According to DFT (PBEsol), Nb cluster with 6 atoms on Pt(111) (putative global minimum, unreacted with the surface) (remark: the same calculation in r2SCAN+rVV10 missed its lab check; the program warned about an electronic state) has a per-atom atomization energy of the supported cluster, to free atoms and the bare surface of 7.31 eV.
According to rev-vdW-DF2, a 3-atom Nb cluster on Si(111), with one CH3 on each top Si atom (lowest form found, unreacted with the surface) (remark: the same calculation in r2SCAN+rVV10 missed its lab check; rests on an intact structure that is metastable against reacting with the surface; the program warned about an electronic state) has a per-atom atomization energy of the supported cluster, to free atoms and the bare surface of 3.51 eV.
According to DFT (PBEsol), a supported Pt_2 cluster on bare TiC(100) (putative global minimum, unreacted with the surface) (remark: the same calculation in r2SCAN+rVV10 missed its lab check; the program warned about an electronic state) has a per-atom atomization energy of the supported cluster, to free atoms and the bare surface of 5.46 eV.
At the rev-vdW-DF2 level, a 3-atom niobium nucleus on the surface of monolayer WS2 (putative global minimum, unreacted with the surface) (remark: the same calculation in r2SCAN+rVV10 missed its lab check; the program warned about an electronic state; a cluster changed between flat and heaped in this method) shows a per-atom atomization energy of the supported cluster, to free atoms and the bare surface of 4.44 eV.
At the DFT (PBEsol) level, a 4-atom Sn cluster on α-cristobalite SiO2(101) with 2.4 OSiMe3 and 2.4 OH per nm² (lowest form found, unreacted with the surface) (remark: the same calculation in r2SCAN+rVV10 missed its lab check; the program warned about an electronic state) shows a per-atom atomization energy of the supported cluster, to free atoms and the bare surface of 2.54 eV.
At the HSE06+D3(BJ)//r2SCAN+rVV10 level, a 2-atom Fe cluster on a free monolayer of MoS2, with one top S in 16 missing (lowest form found, unreacted with the surface) (remark: the same calculation in r2SCAN+rVV10 missed its lab check; its magnetic state differs between methods) shows a per-atom atomization energy of the supported cluster, to free atoms and the bare surface of 2.66 eV.